First-principles data

r2SCAN+U gives SrLaCoMnO$_6$ [Cm] a distance to the next valence band of its spin of 0.01 eV.

r2SCAN+rVV10 predicts that C$_9$H$_3$Co$_2$FO$_6$ [C2/c] has a distance to the next valence band of its spin of 0.00 eV.

r2SCAN+rVV10 gives C$_9$H$_{10}$CeNO$_{12}$ [P$\bar{1}$] a distance to the next valence band of its spin of 2.90 eV.

r2SCAN+U+rVV10 predicts that Tl$_3$CoBr$_5$ [I4/mcm] has a distance to the next valence band of its spin of 0.00 eV.

r²SCAN gives LaCmZr$_2$O$_7$ [Imma] a distance to the next valence band of its spin of 0.36 eV.

r²SCAN gives Ac$_3$Re$_2$O$_{10}$ [C2/m] a distance to the next valence band of its spin of 0.89 eV.

r2SCAN+U predicts that KCe(SO$_4$)$_2$·H$_2$O [P2$_1$/c] has a distance to the next valence band of its spin of 0.00 eV and a distance to the valence top of the other spin of 2.31 eV.

r2SCAN+U gives Ni$_2$CoSbO$_6$ [P1] a distance to the next valence band of its spin of 0.11 eV.

r2SCAN+U gives Ac$_2$ZnCoO$_6$ [R$\bar{3}$] a distance to the next valence band of its spin of 0.00 eV.

r²SCAN predicts that Gd$_4$GeO$_8$ [Pnma] has a distance to the next valence band of its spin of 0.00 eV.

r2SCAN+rVV10 gives Cs$_2$CoVSe$_4$ [Fddd] a distance to the next valence band of its spin of 0.00 eV.

r2SCAN+rVV10 predicts that RbPuSnCl$_6$ [P312] has a distance to the next valence band of its spin of 0.23 eV and a distance to the valence top of the other spin of 1.15 eV.

r2SCAN+U+rVV10 predicts that TlMnBr$_2$Cl [P4/mmm] has a distance to the next valence band of its spin of 0.01 eV.

r2SCAN+U+rVV10 predicts that Rb$_2$CaCrCl$_6$ [I4/mmm] has a distance to the next valence band of its spin of 1.06 eV.

r2SCAN+U gives RbBa$_2$Ni$_2$F$_{11}$ [I4/mmm] a distance to the next valence band of its spin of 0.05 eV.

r²SCAN predicts that YCu$_7$O$_{12}$ [Im$\bar{3}$] has a distance to the next valence band of its spin of 0.00 eV.